Relaxed structures from a DFT study of these cases:
- Al on Si's site with added H near the interface of SiO2 on the polar faces of 4H-SiC
- Al on Si's site near the interface of SiO2 on the polar faces of 4H-SiC

They can include metastable forms and reference structures, such as a clean host or a free molecule. Learned potentials proposed many of the starting structures, and made any amorphous part.

A periodic cell (AlC91H9O63Si119, charge +1, net moment 1 μB), relaxed in r2SCAN:
283
Lattice="11.0972 0 0 -0.4268 11.089 0 -0.8096 0.6209 25.9901" pbc="T T T"
C 4.067 4.639 0.499
C 4.941 1.636 0.639
C 3.179 7.631 0.627
C 7.966 1.047 0.731
C 0.976 5.305 0.72
C 6.165 6.868 0.696
C 8.282 9.034 0.695
C 2.324 10.566 0.75
C 10.857 0.118 0.757
C 1.892 2.387 0.752
C 10.017 3.056 0.778
C 7.038 3.895 0.773
C 9.189 6.072 0.808
C 0.19 8.295 0.797
C 5.31 9.82 0.775
Si 3.632 2.902 1.225
Si 2.76 5.859 1.163
Si 6.6 2.18 1.344
Si 5.743 5.136 1.289
Si 7.858 7.33 1.347
Si 4.884 8.091 1.329
Si 1.902 8.826 1.337
Si 7.038 10.328 1.264
Si 1.465 0.667 1.372
Si 0.609 3.583 1.377
Si 8.741 4.322 1.385
Si -0.22 6.594 1.43
Si 9.988 9.507 1.371
Si 4.04 11.048 1.354
Si 9.638 1.37 1.489
C 2.755 5.848 3.121
C 6.599 2.156 3.232
C 3.625 2.902 3.157
C 5.733 5.117 3.192
C 7.88 7.325 3.231
C 4.883 8.078 3.214
C 1.909 8.812 3.227
C 7.039 10.317 3.187
C 4.04 11.041 3.236
C 1.473 0.674 3.255
C 9.606 1.394 3.326
C 0.623 3.614 3.257
C 8.74 4.362 3.259
C -0.217 6.578 3.284
C 10.005 9.527 3.255
Si 5.313 3.393 3.838
Si 2.345 4.131 3.815
Si 4.452 6.348 3.819
Si 1.501 7.079 3.846
Si 6.595 8.578 3.834
Si 6.174 0.435 3.858
Si 3.189 1.184 3.852
Si 0.214 1.901 3.916
Si 8.302 2.639 3.886
Si 10.449 4.85 3.887
Si 7.441 5.601 3.851
Si 9.585 7.812 3.885
Si 3.61 9.313 3.862
Si 0.622 10.033 3.876
Si 8.73 10.758 3.895
C 5.316 3.387 5.742
C 2.347 4.131 5.731
C 7.445 5.604 5.745
C 4.457 6.35 5.726
C 1.497 7.08 5.745
C 6.593 8.573 5.736
C 6.174 0.423 5.753
C 3.188 1.178 5.758
C 0.204 1.903 5.793
C 8.3 2.638 5.769
C 10.447 4.857 5.768
C 9.588 7.815 5.77
C 3.611 9.31 5.759
C 0.624 10.036 5.773
C 8.727 10.762 5.779
Si 1.485 0.674 6.403
Si 9.583 1.403 6.386
Si 6.589 2.143 6.377
Si 3.616 2.898 6.384
Si 0.643 3.635 6.379
Si 8.731 4.368 6.371
Si 5.733 5.118 6.36
Si 2.766 5.849 6.379
Si -0.212 6.586 6.371
Si 7.868 7.335 6.365
Si 4.888 8.074 6.374
Si 1.91 8.805 6.389
Si 10.014 9.539 6.401
Si 7.019 10.284 6.399
Si 4.041 11.031 6.392
C 5.729 5.122 8.246
C 7.864 7.343 8.244
C 1.481 0.679 8.296
C 9.58 1.401 8.264
C 6.583 2.136 8.262
C 3.616 2.894 8.286
C 0.646 3.637 8.262
C 8.732 4.367 8.252
C 2.761 5.85 8.278
C -0.21 6.593 8.25
C 4.888 8.074 8.272
C 1.906 8.807 8.281
C 10.011 9.546 8.29
C 7.017 10.289 8.294
C 4.038 11.028 8.292
Si 6.993 3.867 8.841
Si 9.165 6.125 8.832
Si 7.878 0.927 8.924
Si 4.886 1.659 8.943
Si 1.913 2.409 8.928
Si 10.041 3.117 8.854
Si 4.036 4.617 8.92
Si 1.056 5.356 8.913
Si 6.167 6.841 8.901
Si 3.188 7.574 8.92
Si 0.199 8.312 8.91
Si 8.297 9.055 8.92
Si 5.314 9.792 8.937
Si 2.335 10.53 8.921
Si -0.66 11.275 8.916
C 10.056 3.105 10.724
C 6.984 3.86 10.693
C 9.165 6.128 10.68
C 7.882 0.936 10.834
C 1.909 2.419 10.835
C 4.037 4.619 10.827
C 1.052 5.353 10.823
C 6.166 6.842 10.799
C 3.185 7.577 10.818
C 0.188 8.309 10.806
C 8.293 9.055 10.821
C 5.315 9.794 10.844
C 2.329 10.533 10.811
C -0.667 11.285 10.814
C 4.882 1.661 10.873
Si 8.723 4.373 11.108
Si 1.476 0.685 11.421
Si 5.768 5.108 11.4
Si -0.258 6.571 11.411
Si 7.878 7.309 11.428
Si 1.894 8.81 11.432
Si 10.005 9.555 11.418
Si 9.587 1.439 11.464
Si 6.606 2.177 11.462
Si 3.602 2.912 11.507
Si 0.609 3.636 11.466
Si 2.763 5.856 11.462
Si 4.889 8.07 11.492
Si 7.021 10.296 11.484
Si 4.025 11.007 11.49
C 8.76 4.319 12.833
C 1.484 0.685 13.28
C 5.818 5.087 13.279
C -0.269 6.537 13.314
C 7.959 7.216 13.3
C 1.861 8.808 13.308
C 10.005 9.574 13.305
C 6.618 2.196 13.397
C 0.574 3.637 13.417
C 2.777 5.852 13.365
C 4.841 8.039 13.385
C 7.044 10.357 13.364
C 4.025 10.985 13.406
C 9.607 1.473 13.468
C 3.583 2.925 13.468
Si 7.642 5.44 13.809
Si 8.352 2.886 13.902
Si 10.203 4.801 13.866
Si 4.54 6.313 13.925
Si 1.429 7.078 13.913
Si 9.6 7.813 13.871
Si 0.617 10.058 13.908
Si 8.725 10.812 13.905
Si 6.17 0.448 13.976
Si 3.176 1.15 13.969
Si 0.252 1.896 14.007
Si 5.342 3.426 13.971
Si 3.549 9.211 14.035
Si 2.251 4.203 14.055
Al 6.631 8.525 14.075
C 8.718 4.413 15.156
H 1.272 7.149 15.36
O 9.617 7.98 15.51
O 6.052 0.447 15.597
O 2.987 1.015 15.605
O 5.487 3.622 15.604
O 4.785 6.169 15.559
O 0.654 10.238 15.557
O 0.48 1.696 15.673
O 1.996 4.485 15.673
O 3.326 8.951 15.661
O 8.791 10.565 15.682
O 7.061 8.576 15.79
Si 1.565 0.557 16.241
H 8.693 4.465 16.242
Si 8.54 8.928 16.249
H 8.981 11.305 16.369
Si 5.176 4.918 16.525
H 10.429 1.855 17.035
Si 2.394 5.139 17.112
O 2.436 6.755 17.117
Si 3.088 8.247 17.119
Si 6.104 0.743 17.166
O 7.234 1.874 17.409
O 3.877 4.583 17.431
O 9.713 1.357 17.468
O 6.289 5.256 17.644
O 1.622 0.426 17.847
O 4.731 1.374 17.752
O 4.555 8.172 17.787
O 8.905 8.97 17.795
O 6.068 10.426 17.885
O 2.099 9.121 18.062
Si 8.533 2.13 18.317
O 1.485 4.569 18.327
O 8.866 3.711 18.485
Si 5.593 9.06 18.635
O 8.958 6.457 18.701
Si 8.437 7.971 18.992
O 6.826 8.089 19.028
Si 1.479 10.321 18.953
Si 4.504 2.175 19.151
Si 5.893 4.982 19.233
O 2.953 2.576 19.305
O 5.463 3.434 19.364
Si 8.744 5.03 19.458
O 8.284 1.374 19.715
Si 1.858 3.694 19.657
H 4.881 5.901 19.745
O 0.059 10.011 19.655
O 4.86 9.527 19.985
O 7.261 5.108 20.09
O 0.496 2.973 20.174
O 2.507 10.653 20.179
O 4.971 1.138 20.291
O 9.08 8.538 20.346
O 9.819 4.86 20.64
Si 4.064 10.737 20.678
O 2.416 4.637 20.876
Si -0.979 9.672 20.852
Si 8.688 1.137 21.265
Si -0.522 3.585 21.299
O 9.274 10.963 21.34
O 9.501 2.467 21.719
O 1.053 6.683 21.76
O -0.175 9.033 22.099
O 7.34 0.913 22.151
Si 1.648 5.232 22.182
O 4.524 10.645 22.227
O 0.411 4.192 22.497
Si 0.215 7.629 22.773
Si 5.629 11.517 23.05
O 9.971 6.804 23.203
O 2.535 5.49 23.509
O 5.23 1.571 23.807
O 8.832 4.468 24.094
O 1.163 7.892 24.063
O 4.141 3.705 24.226
O 9.76 2.038 24.31
O 5.086 6 24.305
O 3.948 8.195 24.268
O 6.687 8.254 24.276
O 2.382 10.115 24.325
O 8.726 10.376 24.331
O 6.185 10.668 24.293
O 0.008 11.258 24.324
O 2.638 1.588 24.358
Si 9.59 5.883 24.469
Si 3.691 5.177 24.604
Si 4.094 2.205 24.74
Si 5.33 7.521 24.817
Si 2.453 8.565 24.768
Si 7.329 9.677 24.83
Si 1.507 11.328 24.895
Si 9.64 11.634 24.881
Si 8.798 3.13 25.04
O 7.443 2.151 25.323
O -0.094 5.67 25.284
O 8.551 6.772 25.353
H 0.999 3.019 25.647
H 6.259 4.503 25.669
H -0.64 8.87 25.691
H 4.469 10.451 25.672

A periodic cell (AlC91H9O63Si119, charge +1, net moment 1 μB), relaxed in r2SCAN:
283
Lattice="11.0972 0 0 -0.4268 11.089 0 -0.8096 0.6209 25.9901" pbc="T T T"
C 4.064 4.632 0.498
C 4.934 1.63 0.634
C 3.173 7.626 0.62
C 7.96 1.041 0.725
C 1.886 2.382 0.749
C 0.971 5.299 0.716
C 6.159 6.863 0.694
C 8.277 9.027 0.694
C 2.317 10.56 0.747
C 10.851 0.111 0.753
C 10.011 3.05 0.773
C 7.032 3.889 0.771
C 9.184 6.065 0.803
C 0.184 8.289 0.794
C 5.304 9.815 0.774
Si 3.626 2.896 1.222
Si 2.755 5.854 1.159
Si 6.593 2.174 1.339
Si 5.738 5.13 1.288
Si 7.853 7.323 1.344
Si 4.878 8.085 1.325
Si 1.896 8.819 1.333
Si 7.032 10.322 1.26
Si 1.459 0.661 1.368
Si 0.603 3.578 1.373
Si 8.736 4.316 1.381
Si -0.225 6.588 1.427
Si 9.982 9.5 1.368
Si 4.033 11.042 1.351
Si 9.632 1.364 1.484
C 2.75 5.843 3.117
C 6.593 2.151 3.228
C 3.62 2.897 3.154
C 5.728 5.112 3.189
C 7.876 7.319 3.228
C 4.878 8.072 3.211
C 1.904 8.806 3.224
C 7.034 10.312 3.184
C 4.034 11.036 3.233
C 1.468 0.668 3.252
C 9.601 1.388 3.321
C 0.617 3.609 3.253
C 8.735 4.356 3.255
C -0.222 6.572 3.28
C 10 9.521 3.252
Si 3.183 1.179 3.848
Si 5.307 3.387 3.835
Si 2.339 4.126 3.812
Si 7.437 5.595 3.848
Si 4.447 6.342 3.817
Si 1.497 7.074 3.843
Si 6.59 8.572 3.83
Si 6.169 0.429 3.854
Si 0.209 1.896 3.912
Si 8.296 2.633 3.882
Si 10.444 4.844 3.883
Si 9.581 7.806 3.882
Si 3.605 9.308 3.858
Si 0.618 10.028 3.872
Si 8.724 10.752 3.891
C 6.168 0.418 5.749
C 5.311 3.382 5.738
C 2.342 4.126 5.728
C 7.441 5.597 5.742
C 4.452 6.344 5.723
C 1.493 7.074 5.742
C 6.589 8.567 5.732
C 3.183 1.173 5.755
C 0.2 1.898 5.789
C 8.295 2.632 5.765
C 10.442 4.85 5.765
C 9.584 7.808 5.766
C 3.606 9.305 5.755
C 0.62 10.031 5.769
C 8.723 10.756 5.775
Si 1.48 0.669 6.399
Si 9.579 1.397 6.382
Si 6.584 2.138 6.373
Si 3.611 2.893 6.381
Si 0.638 3.629 6.377
Si 8.726 4.362 6.368
Si 5.728 5.112 6.357
Si 2.761 5.844 6.376
Si -0.217 6.579 6.367
Si 7.864 7.329 6.361
Si 4.883 8.068 6.369
Si 1.906 8.8 6.385
Si 10.009 9.533 6.397
Si 7.014 10.279 6.394
Si 4.036 11.026 6.387
C 8.728 4.36 8.249
C 5.724 5.117 8.244
C -0.213 6.585 8.246
C 7.86 7.337 8.239
C 1.477 0.674 8.292
C 9.576 1.395 8.258
C 6.579 2.132 8.259
C 3.611 2.889 8.285
C 0.643 3.632 8.261
C 2.757 5.845 8.277
C 4.884 8.068 8.267
C 1.903 8.802 8.277
C 10.007 9.54 8.284
C 7.012 10.284 8.287
C 4.033 11.024 8.286
Si 6.989 3.862 8.838
Si 9.162 6.118 8.828
Si 7.874 0.922 8.918
Si 4.881 1.654 8.939
Si 1.908 2.402 8.926
Si 10.037 3.11 8.854
Si 4.032 4.611 8.916
Si 1.053 5.35 8.913
Si 6.163 6.836 8.894
Si 3.184 7.568 8.915
Si 0.195 8.305 8.904
Si 8.293 9.05 8.914
Si 5.309 9.788 8.928
Si 2.33 10.526 8.917
Si -0.665 11.269 8.913
C 10.053 3.097 10.722
C 6.98 3.857 10.694
C 9.163 6.12 10.675
C 7.877 0.934 10.823
C 1.904 2.412 10.835
C 4.034 4.614 10.83
C 1.051 5.346 10.83
C 6.162 6.837 10.794
C 3.182 7.571 10.818
C 0.185 8.299 10.794
C 8.289 9.05 10.81
C 5.308 9.792 10.833
C 2.323 10.528 10.807
C -0.672 11.278 10.807
C 4.877 1.656 10.87
Si 8.724 4.366 11.107
Si 1.466 0.678 11.421
Si 5.766 5.104 11.391
Si -0.263 6.567 11.41
Si 7.879 7.306 11.418
Si 1.885 8.805 11.424
Si 10.002 9.547 11.415
Si 9.581 1.428 11.471
Si 6.604 2.17 11.456
Si 3.597 2.903 11.504
Si 0.603 3.626 11.47
Si 2.761 5.851 11.46
Si 4.889 8.072 11.474
Si 7.017 10.295 11.473
Si 4.018 11.003 11.486
C 8.757 4.313 12.832
C 1.474 0.679 13.28
C 5.813 5.09 13.29
C -0.272 6.528 13.312
C 7.959 7.21 13.282
C 1.855 8.802 13.298
C 10.007 9.559 13.282
C 7.033 10.359 13.33
C 6.614 2.197 13.39
C 0.571 3.625 13.425
C 2.782 5.848 13.396
C 4.843 8.051 13.384
C 4.016 10.985 13.406
C 9.594 1.456 13.451
C 3.581 2.919 13.472
Si 7.656 5.44 13.809
Si 4.547 6.33 13.845
Si 8.357 2.871 13.9
Si 10.201 4.794 13.867
Si 1.414 7.082 13.915
Si 9.596 7.813 13.878
Si 0.6 10.05 13.904
Si 6.174 0.441 13.969
Si 3.161 1.143 13.977
Si 0.225 1.875 14.013
Si 5.339 3.417 13.952
Al 6.653 8.544 14.05
Si 3.532 9.222 14.017
Si 8.714 10.782 13.96
Si 2.245 4.183 14.06
C 8.718 4.406 15.158
H 1.251 7.153 15.362
O 9.57 7.952 15.507
O 6.048 0.47 15.588
O 2.962 1.029 15.611
O 5.496 3.655 15.594
O 4.985 6.242 15.639
O 3.311 8.933 15.645
O 0.676 10.214 15.552
O 8.737 10.509 15.59
O 0.438 1.666 15.674
O 2.014 4.47 15.684
O 7.013 8.511 15.784
H 5.159 7.084 16.136
Si 1.535 0.546 16.242
H 8.701 4.455 16.244
Si 8.51 8.998 16.195
Si 5.247 4.838 16.626
Si 6.231 0.784 17.145
H 10.409 1.76 17.097
Si 2.39 5.132 17.119
O 2.473 6.749 17.083
Si 3.06 8.267 17.114
O 7.47 1.808 17.312
O 3.89 4.601 17.429
O 4.91 1.534 17.736
O 6.311 5.247 17.739
O 4.594 8.148 17.67
O 8.861 8.983 17.757
O 1.234 11.496 17.842
O 6.057 10.443 17.878
O 10.035 1.55 17.965
O 2.127 9.109 18.111
Si 8.622 2.164 18.395
O 1.512 4.583 18.352
O 8.728 3.787 18.541
Si 5.589 9.066 18.59
O 8.955 6.49 18.725
Si 8.42 8.007 18.96
O 6.798 8.085 19.006
Si 1.47 10.331 18.971
Si 4.567 2.211 19.172
O 3.005 2.6 19.292
Si 5.915 5.03 19.358
O 5.48 3.488 19.494
Si 8.734 5.086 19.514
Si 1.893 3.697 19.679
O 0.052 10 19.652
O 8.164 1.452 19.775
H 4.872 5.956 19.787
O 4.768 9.487 19.903
O 0.543 2.983 20.215
O 7.27 5.226 20.207
O 2.485 10.675 20.204
O 4.99 1.11 20.262
O 9.028 8.589 20.327
O 9.851 4.881 20.651
Si 4.057 10.721 20.655
Si 10.089 9.695 20.838
O 2.447 4.653 20.891
Si 8.672 1.174 21.28
Si -0.499 3.6 21.311
O 9.266 11.002 21.32
O 9.517 2.49 21.727
O 1.059 6.7 21.758
O -0.215 9.036 22.086
O 7.352 0.934 22.206
Si 1.66 5.252 22.188
O 4.567 10.611 22.187
O 0.427 4.213 22.514
Si 0.201 7.641 22.761
Si 5.627 11.505 23.052
O 9.968 6.8 23.197
O 2.543 5.515 23.516
O 5.19 1.54 23.794
O 8.831 4.463 24.09
O 1.147 7.915 24.052
O 4.131 3.699 24.218
O 9.757 2.03 24.309
O 5.091 5.99 24.308
O 3.941 8.184 24.263
O 6.683 8.245 24.274
O 2.392 10.121 24.325
O 8.712 10.372 24.326
O 6.164 10.654 24.304
O -0.001 11.238 24.323
O 2.611 1.594 24.361
Si 9.589 5.879 24.462
Si 3.694 5.173 24.606
Si 4.074 2.199 24.734
Si 5.326 7.514 24.814
Si 2.447 8.565 24.76
Si 7.32 9.67 24.83
Si 1.498 11.322 24.893
Si 9.633 11.625 24.878
Si 8.792 3.123 25.035
O 7.433 2.147 25.316
O -0.095 5.669 25.28
O 8.55 6.766 25.349
H 0.993 3.014 25.644
H 6.254 4.498 25.666
H -0.646 8.863 25.688
H 4.462 10.446 25.671

A periodic cell (AlC91H9O63Si119, charge +1, net moment 1 μB), relaxed in r2SCAN:
283
Lattice="11.0972 0 0 -0.4268 11.089 0 -0.8096 0.6209 25.9901" pbc="T T T"
C 4.063 4.632 0.5
C 4.933 1.631 0.64
C 3.175 7.623 0.625
C 7.962 1.039 0.727
C 0.971 5.296 0.717
C 6.161 6.86 0.696
C 8.279 9.024 0.696
C 2.319 10.557 0.75
C 10.852 0.108 0.756
C 1.887 2.379 0.751
C 10.013 3.047 0.777
C 7.033 3.886 0.772
C 9.186 6.062 0.805
C 0.186 8.286 0.796
C 5.305 9.813 0.776
Si 3.626 2.896 1.226
Si 2.756 5.852 1.163
Si 6.594 2.172 1.341
Si 5.738 5.128 1.288
Si 7.854 7.321 1.347
Si 4.879 8.083 1.328
Si 1.898 8.817 1.336
Si 7.033 10.319 1.262
Si 1.46 0.658 1.37
Si 0.604 3.575 1.375
Si 8.737 4.313 1.383
Si -0.224 6.586 1.429
Si 9.984 9.498 1.37
Si 4.034 11.04 1.354
Si 9.634 1.362 1.487
C 2.75 5.839 3.12
C 6.595 2.146 3.23
C 3.62 2.894 3.157
C 5.729 5.107 3.191
C 7.877 7.315 3.23
C 4.879 8.068 3.213
C 1.906 8.802 3.227
C 7.035 10.308 3.185
C 4.035 11.032 3.235
C 1.469 0.665 3.253
C 9.602 1.384 3.324
C 0.619 3.605 3.256
C 8.736 4.352 3.257
C -0.221 6.568 3.282
C 10.001 9.517 3.254
Si 5.308 3.384 3.837
Si 2.34 4.122 3.815
Si 4.448 6.338 3.819
Si 1.498 7.07 3.846
Si 6.591 8.569 3.833
Si 6.17 0.425 3.856
Si 3.184 1.175 3.851
Si 0.21 1.892 3.914
Si 8.297 2.629 3.884
Si 10.444 4.84 3.885
Si 7.437 5.591 3.85
Si 9.581 7.802 3.885
Si 3.607 9.304 3.861
Si 0.619 10.024 3.875
Si 8.725 10.748 3.893
C 5.312 3.377 5.74
C 2.343 4.12 5.729
C 7.441 5.592 5.744
C 4.453 6.339 5.725
C 1.493 7.069 5.744
C 6.59 8.561 5.734
C 6.17 0.412 5.751
C 3.184 1.168 5.757
C 0.201 1.893 5.791
C 8.296 2.627 5.767
C 10.443 4.845 5.766
C 9.584 7.803 5.768
C 3.607 9.299 5.757
C 0.62 10.026 5.772
C 8.723 10.75 5.777
Si 1.482 0.664 6.402
Si 9.579 1.391 6.385
Si 6.585 2.132 6.376
Si 3.613 2.887 6.384
Si 0.639 3.623 6.378
Si 8.727 4.356 6.37
Si 5.729 5.107 6.361
Si 2.762 5.838 6.379
Si -0.216 6.574 6.37
Si 7.864 7.323 6.364
Si 4.885 8.062 6.373
Si 1.907 8.794 6.387
Si 10.01 9.528 6.399
Si 7.015 10.273 6.397
Si 4.037 11.021 6.39
C 8.729 4.355 8.249
C 5.724 5.111 8.246
C -0.214 6.579 8.248
C 7.86 7.331 8.242
C 1.477 0.667 8.293
C 9.576 1.389 8.259
C 6.579 2.125 8.26
C 3.612 2.883 8.286
C 0.643 3.625 8.26
C 2.757 5.838 8.277
C 4.885 8.061 8.27
C 1.904 8.795 8.278
C 10.007 9.533 8.286
C 7.012 10.277 8.29
C 4.034 11.018 8.289
Si 6.99 3.855 8.841
Si 9.162 6.111 8.831
Si 7.874 0.915 8.921
Si 4.882 1.648 8.944
Si 1.91 2.397 8.929
Si 10.039 3.104 8.854
Si 4.033 4.605 8.922
Si 1.053 5.342 8.912
Si 6.164 6.83 8.901
Si 3.185 7.561 8.918
Si 0.196 8.298 8.904
Si 8.293 9.043 8.917
Si 5.309 9.78 8.934
Si 2.332 10.519 8.919
Si -0.664 11.263 8.913
C 10.053 3.091 10.719
C 6.981 3.849 10.691
C 9.16 6.116 10.68
C 7.876 0.925 10.825
C 1.906 2.406 10.836
C 4.034 4.607 10.832
C 1.049 5.337 10.824
C 6.163 6.83 10.801
C 3.181 7.563 10.815
C 0.186 8.293 10.797
C 8.288 9.043 10.816
C 5.307 9.782 10.837
C 2.324 10.522 10.808
C -0.671 11.272 10.809
C 4.877 1.649 10.872
Si 8.723 4.356 11.109
Si 1.47 0.673 11.42
Si 5.766 5.095 11.403
Si -0.259 6.555 11.398
Si 7.876 7.297 11.425
Si 1.891 8.797 11.423
Si 10.003 9.543 11.404
Si 9.579 1.425 11.467
Si 6.603 2.166 11.46
Si 3.599 2.899 11.513
Si 0.603 3.618 11.469
Si 2.759 5.843 11.464
Si 4.884 8.06 11.491
Si 7.012 10.287 11.48
Si 4.02 10.996 11.49
C 8.752 4.31 12.833
C 1.475 0.672 13.279
C 5.816 5.079 13.28
C -0.268 6.521 13.314
C 7.95 7.21 13.312
C 1.859 8.796 13.3
C 10.005 9.553 13.288
C 7.028 10.345 13.343
C 9.595 1.451 13.443
C 6.614 2.189 13.389
C 0.569 3.616 13.423
C 2.771 5.839 13.374
C 4.833 8.029 13.381
C 4.017 10.976 13.407
C 3.581 2.914 13.479
Si 7.642 5.42 13.813
Si 9.596 7.802 13.78
Si 8.353 2.865 13.897
Si 10.197 4.773 13.866
Si 4.54 6.305 13.927
Si 1.431 7.07 13.897
Si 0.613 10.047 13.892
Si 8.706 10.79 13.941
Si 6.17 0.439 13.97
Si 3.166 1.136 13.978
Si 0.226 1.869 14.011
Si 5.345 3.417 13.977
Si 3.547 9.204 14.03
Si 2.244 4.186 14.063
Al 6.622 8.521 14.064
C 8.72 4.394 15.16
H 1.233 7.167 15.353
O 9.604 7.962 15.547
O 6.049 0.467 15.589
O 2.955 0.994 15.608
O 5.515 3.627 15.607
O 4.791 6.167 15.558
O 0.644 10.188 15.551
O 8.772 10.55 15.593
O 0.435 1.647 15.67
O 1.989 4.48 15.679
O 3.315 8.943 15.654
O 7.066 8.519 15.783
H -0.616 7.976 15.97
Si 1.528 0.527 16.242
H 8.695 4.431 16.246
Si 8.449 9.117 16.259
Si 5.194 4.922 16.529
Si 6.232 0.782 17.148
H 10.412 1.765 17.115
Si 2.411 5.131 17.114
O 2.456 6.751 17.095
Si 3.097 8.249 17.119
O 7.455 1.823 17.312
O 3.892 4.571 17.421
O 6.291 5.29 17.652
O 4.895 1.459 17.773
O 4.563 8.211 17.785
O 8.942 8.988 17.765
O 6.142 10.433 17.843
O 1.222 11.487 17.84
O 10.012 1.52 17.961
O 2.079 9.088 18.065
O 1.507 4.591 18.341
Si 8.612 2.17 18.391
O 8.753 3.792 18.515
Si 5.623 9.096 18.611
O 9.005 6.5 18.698
Si 8.454 8.004 18.973
O 6.845 8.105 18.985
Si 1.494 10.313 18.957
Si 4.57 2.231 19.168
O 3.005 2.614 19.29
Si 5.903 5.056 19.251
O 5.507 3.501 19.423
Si 8.732 5.093 19.484
Si 1.891 3.711 19.667
H 4.856 5.958 19.72
O 0.085 10.007 19.677
O 8.155 1.47 19.779
O 4.92 9.589 19.964
O 7.254 5.265 20.121
O 0.537 3.002 20.205
O 2.543 10.65 20.162
O 4.976 1.184 20.322
O 9.068 8.583 20.332
O 9.821 4.884 20.65
Si 4.093 10.769 20.672
O 2.441 4.667 20.885
Si -0.987 9.707 20.851
Si 8.672 1.182 21.28
Si -0.506 3.612 21.302
O 9.264 11.006 21.31
O 9.523 2.492 21.73
O 1.056 6.715 21.758
O -0.213 9.053 22.113
O 7.359 0.937 22.216
Si 1.657 5.264 22.18
O 4.542 10.651 22.224
O 0.418 4.231 22.505
Si 0.2 7.647 22.77
Si 5.632 11.522 23.069
O 9.966 6.805 23.201
O 2.538 5.525 23.512
O 5.22 1.566 23.827
O 8.832 4.462 24.094
O 1.144 7.909 24.065
O 4.11 3.7 24.219
O 9.764 2.03 24.312
O 5.09 5.987 24.312
O 3.942 8.18 24.268
O 6.684 8.244 24.276
O 2.392 10.114 24.329
O 8.716 10.37 24.329
O 6.168 10.656 24.312
O 0.002 11.238 24.326
O 2.621 1.584 24.361
Si 9.59 5.878 24.462
Si 3.685 5.178 24.603
Si 4.075 2.203 24.742
Si 5.327 7.511 24.815
Si 2.448 8.56 24.765
Si 7.322 9.668 24.831
Si 1.502 11.317 24.895
Si 9.635 11.624 24.879
Si 8.797 3.121 25.037
O 7.443 2.141 25.322
O -0.096 5.667 25.283
O 8.552 6.765 25.353
H 0.995 3.012 25.646
H 6.254 4.494 25.667
H -0.643 8.86 25.691
H 4.463 10.443 25.673
